Calculated properties

Calculations on a Si dangling bond (back-bonded to two Ge and one Si) near the HfO2/SiO2/Si0.75Ge0.25(001) interface with Si0.75Ge0.25 strained to Si (0.6 Å into the Si0.75Ge0.25 from interface 4, the lower (001) face of Si0.75Ge0.25 against SiO2, total charge +1, reaction: Si-H + H in a bond of the channel → bare Si + H2) with r2SCAN meta-GGA (remark: one path at one site in one model; a lower spin state wasn't relaxed; the same calculation in HSE06 missed its lab check) yield a reactant-state energy relative to the separated neutral dangling bond, H2 gas molecule and hole at the top of the Si0.75Ge0.25 valence band of 0.19 eV, a relative TS energy (reference: neutral dangling bond alone + H2 gas + hole at Ev of Si0.75Ge0.25) of 0.96 eV and an E_final − [E(isolated DB⁰) + E(H2, gas) + E(h⁺ at Si0.75Ge0.25 VBM)] of 0.58 eV. With r2SCAN meta-GGA, we obtain for a Si dangling bond (backed by two Si and one O) near the interface of SiO2 on Si0.75Ge0.25(001) strained to Si (0.7 Å into the Si0.75Ge0.25 from interface 2, total charge +1, reaction: among the atoms of Si-H + H on an anion, a step that breaks O-H and forms H-H) (remark: one path at one site in one model; the H2 is bound to the site; the same calculation in HSE06 missed its lab check) a reactant-state energy relative to the separated neutral dangling bond, H2 gas molecule and hole at the top of the Si0.75Ge0.25 valence band of 0.31 eV and an E_final − [E(isolated DB⁰) + E(H2, gas) + E(h⁺ at Si0.75Ge0.25 VBM)] of 0.39 eV.